Q: What does DFT-r2SCAN give for ordered LaIn0.5Ga0.5O3 (P21/c) (300 K)?
A: The median phonon MFP for thermal transport is 38 nm, the median group velocity of heat-carrying phonons is 2.9 km/s and the median lifetime of heat-carrying phonons is 14 ps.

Task: estimate the DFT-r2SCAN result for V5Se4 (C2/m) (300 K).
Answer: median phonon MFP for thermal transport 40 nm, median group velocity of heat-carrying phonons 2.6 km/s and median lifetime of heat-carrying phonons 15 ps

Q: What does r2SCAN+rVV10 give for Ba2Mn2Sb2O (P63/mmc) (300 K)?
A: The median phonon MFP for thermal transport is 30 nm, the median group velocity of heat-carrying phonons is 1.8 km/s and the median lifetime of heat-carrying phonons is 17 ps.

Task: estimate the DFT-r2SCAN result for rock-salt TiN (Fm-3m) (at 600 K).
Answer: median phonon MFP for thermal transport 100 nm, median group velocity of heat-carrying phonons 4.8 km/s and median lifetime of heat-carrying phonons 20 ps

Q: What does DFT-r2SCAN give for NaLi3GeO4 (I41/a) (300 K)?
A: The median phonon MFP for thermal transport is 17 nm, the median group velocity of heat-carrying phonons is 3.3 km/s and the median lifetime of heat-carrying phonons is 4.4 ps.

Task: estimate the DFT-r2SCAN result for Mg4Sb2O9 (P-3c1) (600 K).
Answer: median phonon MFP for thermal transport 29 nm, median group velocity of heat-carrying phonons 4.1 km/s and median lifetime of heat-carrying phonons 6.5 ps

Task: estimate the r2SCAN+rVV10 result for ordered Rb0.5K1.5AuAs (Pm) (300 K).
Answer: median phonon MFP for thermal transport 15 nm, median group velocity of heat-carrying phonons 1.5 km/s and median lifetime of heat-carrying phonons 9.1 ps

Q: What does DFT-r2SCAN give for LuBiO2 (R-3m) (at 600 K)?
A: The median phonon MFP for thermal transport is 6.6 nm, the median group velocity of heat-carrying phonons is 2.3 km/s and the median lifetime of heat-carrying phonons is 3.1 ps.

Q: What does DFT-r2SCAN give for Bi2In4S9 (P-3c1) (at 300 K)?
A: The median phonon MFP for thermal transport is 40 nm, the median group velocity of heat-carrying phonons is 1.9 km/s and the median lifetime of heat-carrying phonons is 19 ps.

Q: What does DFT-r2SCAN give for La2ZrO5 (Pnma) (at 300 K)?
A: The median phonon MFP for thermal transport is 15 nm, the median group velocity of heat-carrying phonons is 2.9 km/s and the median lifetime of heat-carrying phonons is 5.1 ps.

Q: What does DFT-r2SCAN give for zirconium dodecaboride (ZrB12) (Fm-3m) (300 K)?
A: The median phonon MFP for thermal transport is 7.2 nm, the median group velocity of heat-carrying phonons is 6.2 km/s and the median lifetime of heat-carrying phonons is 1.3 ps.

Task: estimate the DFT-r2SCAN result for Ba3(AsO4)2 (R-3m) (at 300 K).
Answer: median phonon MFP for thermal transport 8.2 nm, median group velocity of heat-carrying phonons 2.3 km/s and median lifetime of heat-carrying phonons 2.9 ps